DFT results

monoclinic manganese(II) fluoride [P2₁/c] was studied in r2SCAN+U, where its magnetization M equals 0.00 μB/atom.